{"formula": "CrCoCuPb", "sg": "F-43m", "xc": "DFT (PBEsol)", "electronic density of states near the Fermi level (within about 0.2 eV) [states/eV per atom]": 1.233, "average electron speed at the Fermi level [10⁵ m/s]": 2.344, "near-EF spin polarization [%]": 45.45, "maximum local spin moment [μB]": 3.053}
{"formula": "KCuH2O2", "sg": "Amm2", "case": "at 6 GPa", "xc": "DFT (PBE)", "electronic density of states near the Fermi level (within about 0.2 eV) [states/eV per atom]": 0.100}
{"formula": "Hf2CN", "sg": "P4/mmm", "xc": "DFT (PBEsol)", "unit-cell parameter a [Å]": 3.217, "unit-cell parameter c [Å]": 4.547, "volumetric mass density [g cm⁻³]": 13.52, "mean NN distance [Å]": 2.273, "shortest N–neighbor distance in the first coordination shell [Å]": 2.273, "largest N–ligand distance in the first coordination shell [Å]": 2.275}
{"formula": "Ti3PtSi4", "sg": "Pm", "case": "-4.5% uniaxial strain along [001], other dimensions held", "xc": "DFT (r2SCAN)", "mean NN distance [Å]": 2.451, "shortest Ti–neighbor distance in the first coordination shell [Å]": 2.475, "largest Ti–ligand distance in the first coordination shell [Å]": 2.703}
{"formula": "Lu2MnS4 thiospinel", "case": "+1% uniaxial strain along [110]", "xc": "DFT (PBEsol)", "net magnetic moment μ [μ_B/atom]": 0.71}
{"formula": "CuInSnO4", "sg": "Pmc2_1", "xc": "DFT (PBE)", "ΔHf [eV per atom]": -1.23}
{"formula": "L21 TaRu2Al", "xc": "optB88-vdW", "Voigt–Reuss–Hill shear modulus [GPa]": 129.0, "Hill-averaged Young's modulus [GPa]": 328.8, "C11 [GPa]": 428.0, "C12 [GPa]": 150.8, "C44 [GPa]": 122.9, "Poisson's ratio (Hill)": 0.275}
{"formula": "HfTi2Nb2N5", "sg": "R3m", "xc": "LAK", "remark": "doubtful", "electronic density of states near the Fermi level (within about 0.2 eV) [states/eV per atom]": 0.369}
{"formula": "InSe", "sg": "P6_3/mmc", "case": "started as wurtzite", "xc": "DFT (r2SCAN)", "remark": "doubtful: it includes the strain energy of another functional's geometry", "total-energy difference E − E_P63/mmc [meV/atom]": 230.6}
{"formula": "SiO2", "sg": "P6_222", "case": "+0.5% uniaxial strain along [0001]", "xc": "hybrid DFT (HSE06)", "theoretical band gap [eV]": 7.50, "observed": "unstrained SiO2 (α-quartz, P3121): band gap = 8.9 eV"}
{"formula": "MgZnSn2O6", "sg": "R3", "case": "+2% biaxial strain in the (0001) plane", "xc": "DFT (PBEsol)", "volume [Å3/atom]": 11.7}
{"formula": "HfPtS4", "sg": "P2/m", "case": "on the lattice of HfPtSe4", "xc": "DFT-LDA", "theoretical band gap [eV]": 0.61}